| formula | space group | case | functional | remark | electron effective mass m* [m_0] | measured |
|---|---|---|---|---|---|---|
| CuAuCs6O2 | No. 187 | - | PBE+D3 | - | 0.47 | - |
| Ge11Si | No. 8 | - | MS2 | doubtful: the gap is so narrow that the bands may be inverted | 0.02 | - |
| SiGe2N4 | P21/m | - | PBE | - | 0.33 | - |
| ordered KCl0.5Br0.5 | No. 123 | pressurized to 4.5 GPa | PBE+D3 | - | 0.39 | - |
| CoVSi | No. 216 | - | PBE | - | 0.37 | - |
| YAl5N6 | No. 123 | - | r2SCAN | - | 0.23 | - |
| PbSi2N4 | No. 6 | pressurized to 10 GPa | PBEsol | - | 0.33 | - |
| Zn3Cd3S5Se | No. 156 | - | r2SCAN | - | 0.16 | - |
| tetragonal perovskite barium titanate | - | uniaxially strained by +1% along [100] | PBE | - | 0.66 | unstrained BaTiO3 (P4mm): electron mass 6.5 m_e |
| GeTi3O8 | R3m | - | LDA | - | 1.20 | - |
| ordered Hg0.375Zn0.625S | No. 156 | - | PBE | - | 0.09 | - |
| Ga4I7 | No. 166 | - | r2SCAN | - | 0.42 | - |